PBEsol+D3 gives the AuCsF6 (11-20) surface in No. 166 (16.1 Å film) a calculated VBM–CBM gap of 1.85 eV. GGA-PBEsol gives the (110) surface of SnSi3C2Ge2 in Fmm2 (9.8 Å film) (remark: doubtful: the gap is so narrow that the bands may be crossed or inverted) a calculated minimum direct band gap of 0.281 eV. HISS predicts that Zr substituting for Ti (13-fold site) in CuMnTi4 in No. 123 (1 in 16) has a N(E) within ~0.4 eV of EF of 0.685 states/eV per atom. r²SCAN gives the Al2Ni3 (1 0 0) surface in No. 43 (4.2 Å film) a specific surface energy of 2.05 J m⁻². GGA-PBEsol gives BeS4Zn3 in No. 121 a lowest zone-centre optic mode frequency (negative when imaginary) of 100.5 cm-1. r2SCAN+rVV10 gives the MgSnSr (1 0 0) surface in No. 62 (12.1 Å film) a WF of 4.27 eV. GGA-PBEsol gives B2LaRu2 in No. 70 a N(E) within ~0.2 eV of EF of 0.432 states/eV per atom, a G_VRH of 57.64 GPa, a Hill-averaged Young's modulus of 156.4 GPa, a νH of 0.356, a polycrystalline P-wave velocity of 5.632 km/s and a transverse sound velocity vt of the polycrystalline aggregate of 2.660 km/s. GGA-PBEsol gives P substituting for As in La2Pt3As in Fmmm (1 in 6) a substitution energy E_sub of -0.46 eV.